Computed values

When NbAlB (space group Cmcm) is calculated with DFT-r2SCAN, the volume is 12.6 Å3/atom.